Calculated properties

According to r2SCAN+rVV10, Se8TaV3 (P-6m2) has a net magnetization of 0.14 μB/atom.